Calculated properties

Task: estimate the AM05 result for potassium aluminum gallium selenide (K2AlGaSe4) [P1, no. 1] (remark: doubtful: it includes the strain energy of another functional's geometry).
Answer: relative energy vs. the C2 ordering with 100% heteroatomic pairs -0.393 meV atom⁻¹